## TiN [Fm-3m], V substituting for Ti at the cation-centred (111) coherent twin boundary
r2SCAN meta-GGA results
Bader charge on V at the site closest to the fault plane: 1.44 e
shortest interatomic distance from V at the site adjacent to the fault plane (closest site): 2.143 Å
Bader charge of V far from the fault: 1.57 e
d_NN(V) far from the fault: 2.118 Å
relaxation volume Ω_rel in the bulk-like region distant from the fault: -0.8 Å³

## single V atom on freestanding 1T-SnS2 monolayer with one S vacancy in the top S layer, at the site where it settles coming from above
r2SCAN+rVV10 results
Bader effective charge of V, positive for electron loss: 1.19 e
V magnetic moment (Hirshfeld): 1.27 μ_B
N↑ − N↓: 1 μ_B
nearest-neighbor V–S distance: 2.19 Å
nearest-neighbor V–Sn distance: 2.64 Å

## Ru [P6_3/mmc], vanadium on a ruthenium site at a coherent twin boundary (CTB) on (10-12)
r2SCAN meta-GGA results
Bader charge of V at the tighter fault-plane site: 1.14 e
V nearest-neighbor distance, tighter site in the fault plane: 2.483 Å
Bader charge of V far from the fault: 1.17 e
d_NN(V) far from the fault: 2.619 Å
relaxation volume Ω_rel in the bulk-like region distant from the fault: -0.4 Å³

## single V atom on freestanding 1T-HfS2 monolayer with one S vacancy in the top S layer, relaxed adsorption configuration, approached from below
r2SCAN+rVV10 results
Bader effective charge of V, positive for electron loss: 0.77 e
nearest-neighbor V–S distance: 2.25 Å
nearest-neighbor V–Hf distance: 2.85 Å

## one V atom on suspended single-layer 1H-MoS2 with a vacancy cluster of one Mo plus its six nearest-neighbour S atoms, as adsorbed
r2SCAN+rVV10 results
Bader effective charge of V, positive for electron loss: 0.82 e
V magnetic moment (Hirshfeld): 2.52 μ_B
N↑ − N↓: 1 μ_B
nearest-neighbor V–Mo distance: 3.00 Å

## one V atom on free-standing graphene with a divacancy whose 4 rim atoms each carry one H, where it lands
r2SCAN+rVV10 results
Bader effective charge of V, positive for electron loss: 1.18 e
V magnetic moment (Hirshfeld): 2.49 μ_B
N↑ − N↓: 3 μ_B
nearest-neighbor V–H distance: 1.89 Å
nearest-neighbor V–C distance: 2.14 Å

## an extra V atom in amorphous Ta36Si14N50, relaxed from the largest voids, mean over sites
r2SCAN meta-GGA results
remark: a learned potential made the glass
net Bader charge on V in the relaxed resting position: 1.25 e
atomic volume of V at its relaxed site from Bader analysis: 10.3 Å³
magnetic moment of V at its equilibrium site: 1.40 μ_B
shortest interatomic distance from V after relaxation: 2.02 Å

## one vanadium atom on an unsupported 1H-phase MoSe2 monolayer with one selenium vacancy on the upper side, at the site where it settles coming from above
r2SCAN+rVV10 results
Bader effective charge of V, positive for electron loss: 0.87 e
V magnetic moment (Hirshfeld): 1.85 μ_B
N↑ − N↓: 1 μ_B
nearest-neighbor V–Mo distance: 2.56 Å
nearest-neighbor V–Se distance: 2.83 Å

## Co [P6_3/mmc], decohesion at a (0001) layer of vanadium atoms substituting for cobalt, vanadium sheet concentration 4.78/nm², equivalent to 1 in every 4 primitive planar cells, neutral supercell, to be split at an interlayer distance of 1.98 Å, V in the still intact crystal
DFT (PBEsol) results
QTAIM atomic charge q(V): 0.96 e
shortest V-Co interatomic distance: 2.458 Å
V magnetic moment: 0.89 μ_B
expansion perpendicular to the sheet: 0.03 Å

## WSi2 [I4/mmm], W-site V at a (110) planar stacking fault (SF), one half-crystal displaced by 1/4[1-11] relative to the other
r2SCAN meta-GGA results
Bader charge on V at the site closest to the fault plane: 0.85 e
shortest interatomic distance from V at the site adjacent to the fault plane (closest site): 2.538 Å
Bader charge of V far from the fault: 0.84 e
d_NN(V) far from the fault: 2.562 Å
relaxation volume Ω_rel in the bulk-like region distant from the fault: -2.4 Å³

## one V atom on free-standing monolayer InSe with one Se vacancy in the upper face, where it lands from below
r2SCAN+rVV10 results
Bader effective charge of V, positive for electron loss: 1.02 e
V magnetic moment (Hirshfeld): 2.73 μ_B
N↑ − N↓: 3 μ_B
nearest-neighbor V–Se distance: 2.44 Å
nearest-neighbor V–In distance: 2.67 Å

## Au [Fm-3m], vanadium on a gold site at a coherent twin boundary (CTB) on (111)
r2SCAN meta-GGA results
remark: an electronic state is unsure
Bader charge on V at the site closest to the fault plane: 1.26 e
shortest interatomic distance from V at the site adjacent to the fault plane (closest site): 2.876 Å
Bader charge of V far from the fault: 1.26 e
d_NN(V) far from the fault: 2.876 Å
relaxation volume Ω_rel in the bulk-like region distant from the fault: -1.8 Å³